DFT results

OH-terminated amorphous InGaZnO4 (6.9 OH nm⁻²), MoO2Cl2 adsorbed on a full inhibitor layer of butanethiol (bound by BuSH + OH* → C4H9S* + H2O; 5.2 per nm²), less one molecule per cell,, 1.16 nm² periodic slab, gas held at 10 Pa / transition-state theory on r2SCAN+rVV10 (remark: not checked against measurements; one patch of a glass that a learned potential made; the slab has a lower form; with estimated vibrations) / log10 of the equilibrium fractional coverage by the intact molecule, ignoring reactions (400 °C) -8.6
MgO, P_O defect, total magnetization (μB): 1 for q = +2, 2 for q = +1 / HISS (remark: one charge is never the lowest (negative U)) / mass-weighted displacement ΔQ between the charge states (+2/+1) 5.07 amu^½ Å / largest displacement of an atom between the charge states (+2/+1) 0.77 Å
O_i near the Al2O3/GaN(0001) interface, 3.1 Å into the amorphous Al2O3 from interface 1, the Ga face, (0001), of GaN against Al2O3, bonded to 2 Al + 1 O at charge 0, bonded to 3 Al at charge -2 / hybrid DFT (HSE06) (remark: one site in one model) / net spin moment (charge state 0) 0.00 μB / length of the O atom's shortest bond, to O (charge state 0) 1.468 Å / intrinsic atomic orbital (IAO) charge of the O atom (charge state 0) -0.45 e
amorphous Al2O3 with 7.2 OH per nm², reaction GaMe3 → GaMe2* + Me* (GaMe3 = trimethylgallium), 1.11 nm² cell / r2SCAN+rVV10 (remark: this method missed its lab check on barriers; one patch of a glass that a learned potential made; other bonds change too; the slab has a lower form) / transition-state energy (relative to the separated reactants) 0.28 eV
W(110) with 3.5 Cl/nm² on the terrace, etch step *WOCl2 + *Cl → WOCl3(g) (the W is an adatom, and takes Cl from the terrace), 1.13 nm² slab cell / r2SCAN+rVV10 (remark: the open-shell product is less sure) / zero-point correction to the reaction energy (to the separated products) -0.03 eV
a-InGaZnO (In:Ga:Zn = 1:3:2), O atom (bonded to 1 In, 1 Ga and 1 Zn at 1.86 to 2.03 Å), quenched sample no. 1, free of defects / LAK on r2SCAN geometries (remark: such values missed their lab check; a learned potential made the glass) / quadrupole coupling C_Q of ¹⁷O 5.45 MHz
BH2Br adsorbed on the Mo(321) surface / r2SCAN+rVV10//rev-vdW-DF2 (remark: the same calculation in rev-vdW-DF2 missed its lab check on binding energies; some starts fell apart, so it may be short-lived) / harmonic free energy of adsorption at 10 Pa (200 °C) -1.95 eV / harmonic free energy of adsorption at 10 Pa (300 °C) -1.69 eV / harmonic free energy of adsorption at 10 Pa (400 °C) -1.43 eV
AlMe2(OiPr) adsorbed on bare monoclinic ZrO2(-111), intact molecule, surface coverage 0.75 nm^-2 / rev-vdW-DF2//r2SCAN+rVV10 (remark: not checked against measurements; counts from the monomer, though the vapour can be largely dimers) / adsorption energy (negative if bound) -2.90 eV
the gas-phase reaction Al(N(CH3)2)2(iPr-amd) → Al(N(CH3)2)2 + iPr-amd, iPr-amd: N,N'-diisopropylacetamidinate / CCSD(T)//PBE0-D3(BJ) (remark: not checked against measurements) / reaction enthalpy at 298 K 498.6 kJ/mol
AlN(0001) with 75% of the surface Al atoms terminated by NH2 and 25% by NH3, after replacement of 3.0 NH2/nm² with Cl, 1.00 nm² slab cell / HSE06//r2SCAN+rVV10 (remark: the polar slab has an unscreened field) / highest occupied level of the slab's upper half (relative to vacuum) -6.31 eV
Ta(110) with 3.3 Cl/nm² on the terrace, etch step *TaCl3 + *Cl → TaCl4(g) (the Ta is an adatom, and takes Cl from the terrace), 1.23 nm² slab cell / rev-vdW-DF2//r2SCAN+rVV10 (remark: not checked against measurements; its electronic state is in doubt; the open-shell product is less sure) / desorption energy of the gaseous product 4.04 eV
bare CoSi2(111), ending in a Si-Co-Si trilayer, Cl atom (bonded to Si and Co of the surface) of reacted SiHCl3 (split into Cl2Si (on Co and Si), H (on Si) and Cl (on Co and Si)), coverage 0.91 per nm² / r2SCAN ΔSCF on r2SCAN+rVV10 geometries (remark: its lab check passed, but had no case like this; other products may be lower) / core-level Cl 2p3/2 binding energy (from the Fermi level, calibrated to one measured line) 198.79 eV
Pca2_1-phase HfO2(110), polar axis c, with water at a chemical potential of -1.5 eV from a free molecule's energy at 0 K, lowest termination found / r2SCAN+rVV10 (remark: this method missed its lab check) / surface energy 1.53 J/m²
clean NiO(100), etch step F2(g) → 2 F (each on 1 Ni) (F2 breaking its F-F bond), 1.38 nm² slab cell / r2SCAN+rVV10 (remark: not checked against measurements; no Hubbard U) / reaction energy (from the separated reactants to the product) -4.03 eV
the gas-phase dissociative ionization e⁻ + Si(vinyl)F3 → SiF3 + C2H3⁺ + 2 e⁻ / r2SCAN-D4//ωB97X-D3(BJ) (remark: not checked against measurements) / thermochemical threshold energy at 0 K 13.05 eV
gaseous WCl5(NHMe2), name: pentachloro(dimethylamine)tungsten / B2GP-PLYP-D3(BJ)//ωB97X-D3(BJ) (remark: not checked against measurements) / vertical ionization energy 7.86 eV / adiabatic ionization energy 7.76 eV / vertical electron affinity 2.77 eV / adiabatic electron affinity 3.04 eV / anion vertical detachment energy 3.21 eV